Simulation summary

crystal & symmetry & system & theory & ionization potential (IP) [eV] \\
\hline
Sn$_2$Ge$_3$C & #44 & (100) surface plane, 9.7 Å film & hybrid DFT (HSE06) & 4.64 \\